Within DD-r2SCAN, Cl on O's site next to Cl on O's site in alpha-Al2O3 in R-3c (in its lowest form at each charge) (remark: not checked against measurements) is found to have a minimum principal component of the elastic dipole tensor for q = 0 (positive = expansive) of 40.9 eV, a median of the three elastic dipole tensor eigenvalues for the defect with charge 0 (positive when the crystal tends to expand) of 59.9 eV and a largest principal value of the elastic dipole tensor in charge state 0 (positive for lattice expansion) of 62.3 eV.
A defect pair of scandium replacing hafnium and strontium replacing hafnium in HfO2 in Pca21 (minimum-energy configuration at every charge state) was studied in DFT (r2SCAN) (remark: the pair may not be bound; not checked against measurements), where its minimum principal component of the elastic dipole tensor, charge state -3, Fermi level at the valence band maximum (positive for expansion) equals 15.8 eV, its intermediate principal value of the elastic dipole tensor (positive = expansive) for charge state -3, Fermi level at the VBM equals 24.9 eV and its largest elastic dipole eigenvalue at charge -3, Fermi energy at the valence-band maximum (positive if the lattice expands) equals 30.7 eV.